Crystal; Case; Theory; Zero-point correction to the activation barrier (from an intermediate) [eV]; Zero-point correction to the transition-state energy (relative to the separated reactants) [eV]; Zero-point correction to the reaction energy (from the separated reactants to the separated products) [eV]
hydroxylated α-quartz SiO2(0001) surface with a geminal silanol density of 9.7 OH/nm²; "etch step (*O)SiF3 + HF(g) + NH3(g) → *OH + NH3(g) + SiF4(g) (HF breaking the last Si-O back bond, with NH3 as the proton's relay; once the site has reacted with 1 HF), surface area of 1.44 nm² per cell"; r2SCAN+rVV10; -0.07; 0.21; 0.08